Calculated properties

| crystal | space group | theory | result |
|---|---|---|---|
| YMn6Ge6 | P6/mmm | DFT (r2SCAN) | cell volume per atom 14.6 Å³ per atom |
| Li2Zn3 | P4132 | DFT (r2SCAN) | D_calc 5.10 g/cm^3; E_coh 1.65 eV/atom; DOS at E_F 0.21 per eV per atom |